First-principles data

According to TM, ordered Ba0.5Sr0.25Ca0.25Te (P2/m, no. 10) has a theoretical band gap of 1.59 eV.

According to GGA-PBEsol, the (100) face of Au6In2Sn intermetallic (C2/m, no. 12) (6.5 Å slab) has a mean distance to the nearest neighbour of 2.727 Å, a distance between the film's outermost nuclei of 5.504 Å and a shortest distance between two atoms of 2.672 Å.

According to PET-OMat-S (machine-learned potential), nickel silver indium antimonide (Ni3Ag6InSb) (Cm, no. 8) has an elastic Debye temperature of 208.8 K.

At the HSE06 hybrid DFT level, the point defect Pd_Zn in B3 zinc oxide (1 out of 16) (remark: doubtful: it includes the strain energy of another functional's geometry) shows a substitution energy of 4.39 eV.